Calculated properties

We ran transition-state theory on HSE06-D3(BJ)//r2SCAN+rVV10 on the reaction Hf(NMe2)4 → HfC8H24N4(H)* (in which the surface's O-H bond parts, with what it took from the surface in brackets; Hf(NMe2)4 = tetrakis(dimethylamido)hafnium) at a full inhibitor layer of butyltrihydroxysilane (bound by Si(nBu)(OH)3 + OH* → SiC4H11O3* + H2O; 4.2 per nm²), less one molecule per cell, on amorphous HfO2 with 6.7 OH/nm² (cell footprint 1.19 nm², gas pressure set to 10 Pa) (remark: not checked against measurements; from a constrained structure, not a true saddle; one patch of a glass that a learned potential made; the product can fall back, so it assumes a further step that takes 1 s; the reference layer relaxed to a lower form; with estimated vibrations) and found that its log10 of the net rate per site in s⁻¹ at 150 °C, ignoring competing reactions is -4.8, its log10 of the net rate per site in s⁻¹ at 250 °C, ignoring competing reactions is -7.8 and its log10 of the net rate per site in s⁻¹ at 350 °C, ignoring competing reactions is -9.9. When the reaction Ru(EtCp)2 → RuC14H17* + H* (Ru(EtCp)2 = bis(ethylcyclopentadienyl)ruthenium) at a full inhibitor layer of (dimethylamino)trimethylsilane (bound by SiMe3(NMe2) → SiC3H9* + C2H6N*; 0.7 per nm²) on dried a-SiO2 substrate with strained Si exposed at the surface and free OH at 1.4 groups/nm² (cell footprint 1.45 nm², gas pressure set to 10 Pa) is calculated with transition-state theory on ωB97M-V//r2SCAN+rVV10 (remark: not checked against measurements; an unconfirmed saddle; one patch of a glass that a learned potential made; the product can fall back, so it assumes a further step that takes 1 s; the slab has a lower form; with estimated vibrations), the log10 of the net rate per site in s⁻¹ at 150 °C, ignoring competing reactions is -17.2, the log10 of the net rate per site in s⁻¹ at 250 °C, ignoring competing reactions is -14.8 and the log10 of the net rate per site in s⁻¹ at 350 °C, ignoring competing reactions is -14.6.